Computed values

Tl2ZnF4 in #139, under biaxial strain of -1% in the (001) plane / HSE06 / atomic volume 17.4 A^3/atom
Ag2Zn3Al3 in #155 / r2SCAN+SOC / E_form 0.01 eV per atom
Pd5AuC2 in #5 / HSE03 / computed band gap Eg 0.00 eV
GeTiO3 in #221 / r2SCAN / E_onset (α = 10 μm⁻¹) 3.177 eV / reflectivity R(λ = 589 nm) 27.90 % / refractive index n (λ = 589 nm) 3.239 / extinction coefficient at 589 nm 0.000 / refractive index n (λ = 193 nm) 1.893 / extinction coefficient at 193 nm 2.497
CN6O in #62, pressure: 1 GPa / r2SCANh / E_onset (α = 10 μm⁻¹) 4.695 eV / reflectivity R(λ = 589 nm) 10.36 % / refractive index n (λ = 589 nm) 1.949 / extinction coefficient at 589 nm 0.000 / refractive index n (λ = 193 nm) 1.477 / extinction coefficient at 193 nm 0.210
TiNbMo2O6 in R3, on the lattice of TiVMo2O6 / PBEsol / DOS near EF (about ±0.2 eV) 0.681 states/eV per atom / degree of spin polarisation around EF -7.22 % / maximum local spin moment 0.255 Bohr magnetons
BaBi2Se6 in #162 / SCAN (remark: doubtful) / DOS near EF (about ±0.2 eV) 0.341 states/eV per atom
CrAlF6 in #123, ++− spin pattern / WC / net magnetic moment μ 0.12 μ_B/atom